Simulation summary

HSE06 predicts that an O atom (bonded to 2 Si at 1.64 Å with an angle of 151°; 1.6 Å from the defect's centre; at the Si0.5Ge0.5/SiO2 interface at the channel's lower face) at a Si dangling bond (backed by one Ge, one O and one Si) (charge 0; spin moment 1 μB; 0.4 Å into the Si0.5Ge0.5 from the Si0.5Ge0.5/SiO2 interface at the channel's lower face) in a stack of HfO2/SiO2 on Si0.5Ge0.5(001) strained to Si (remark: one small model of the interface; the alloy is an ordered stand-in) has a ground-state O partial charge from intrinsic atomic orbitals of -0.89 e.

r2SCAN predicts that an O atom (bonded to 1 In, 1 Ga and 2 Zn; 3.21 Å from the defect) at interstitial H (charge -1; as H on metal; nearest metals In at 1.8 Å, In at 2.2 Å, Zn at 2.4 Å, Ga at 3.1 Å and Ga at 3.3 Å) in amorphous form of InGaZnO₄ (remark: not checked against measurements; a learned potential made the glass; usually not the lowest form at this charge; includes a lasting rearrangement of the glass; without the cell's charged background, about 0.2 eV higher per unit of positive charge; with the core hole its sign may differ) has an initial-state O 1s binding energy relative to the average for oxygen in the defect-free film of 0.52 eV and a change in the atom's initial-state O 1s binding energy on introducing the defect of -0.03 eV.

HSE06 predicts that a Si vacancy near the interface of SiO2 on 4H-SiC(11-20) (0.7 Å into the 4H-SiC from interface 1, at a site bonded to 3 C + 1 O) (remark: one site in one model; a metastable level; the defect moves or rebonds away from this site; includes a wider rearrangement of the stack; this method missed its lab check) has a defect level (+1/0) above E_V of 4H-SiC of 3.08 eV, a +1/0 transition level below the CBM of 4H-SiC of 0.06 eV, a +1/0 CTL referenced to the VBM of amorphous SiO₂ of 5.48 eV and a (+1/0) charge transition level below the CBM of amorphous SiO₂ of 1.99 eV.

LC-ωPBE-D3(BJ)/SMD//B3LYP-D4 predicts that aqueous H₂SO₅ oxidation of the Si-C bond in a Si(OSiH₃)₂(OH)-CH₃ cluster representing low-k SiCOH (3 further explicit waters, etchant at 1 mol/L, its parts already together, multistep oxidation) (remark: this method missed its lab check; the change with temperature is unreliable; B3LYP-D4 and ωB97M-V disagree, so the saddle may be misplaced) has a log10 of the pseudo-first-order Eyring rate constant per bond in s⁻¹ at 80 °C and 1 mol/L preassociated etchant of -17.3 and a log10 of the pseudo-first-order Eyring rate constant per bond in s⁻¹ at 130 °C and 1 mol/L preassociated etchant of -14.9.

PBEsol ΔSCF on r2SCAN geometries predicts that technetium on the gallium site in CuAu-I ordered As2GaIn (In and Ga in alternate (001) planes (the real alloy is mostly random), charge 0, atom: As with 1 Tc at 2.40 Å, 1 Ga at 2.50 Å and 2 In at 2.65 Å, 2.4 Å from the defect) (remark: such values missed their lab check; one k-point can split like atoms by about 0.3 eV) has an As 3d BE shift vs. pristine crystal of -0.11 eV.

HSE06 predicts that a nearest-neighbor Ta_{Hf}–Hᵢ pair in o-HfO₂ (Pca2₁) (charge -3, spin 1/2, about C1 symmetry, nucleus: Ta with 1 H at 1.79 Å and 6 O at 2.11 to 2.35 Å, part of the defect and with the most spin) (remark: the electron may be partly the host's own) has a spin-up minus spin-down electron count in the atom's Voronoi cell of 0.660 electrons, a PAW-sphere s spin population of the atom of 0.108 electrons, a d-orbital spin population in the atom's PAW sphere of 0.636 electrons and an atomic f spin population ρ_f (PAW sphere) of 0.001 electrons.

RPBE//rev-vdW-DF2 predicts that the reaction Ti(N(CH3)2)2(NH)Cl2* + H* → Ti(N(CH3)2)2(NH)Cl* + HCl* on N/Ti-terminated TiN(100) (remark: the path's real top is probably higher; only an estimate, as no saddle converged; a reactant or product has no intact minimum) has a reaction barrier referenced to the separately adsorbed reactants of 2.03 eV.

HSE06-D3(BJ)//r2SCAN+rVV10 predicts that the reaction Si-H* + Ge(OEt)4 → Si-Ge(OEt)3* + EtOH (ligand exchange on a hydrogen-ended surface) on 2×1-reconstructed Si(100) surface with each dimer atom capped by a single hydrogen atom (1.18 nm² cell) (remark: not checked against measurements; crowded by its periodic images) has a reaction barrier with respect to the adsorbed initial state of 1.42 eV, an E(TS) − E(separated reactants) of 0.72 eV, an activation barrier for the reverse reaction, starting from the adsorbed products of 1.91 eV and an overall activation energy (maximum energy increase from any state to any later state, including desorption) of 1.42 eV.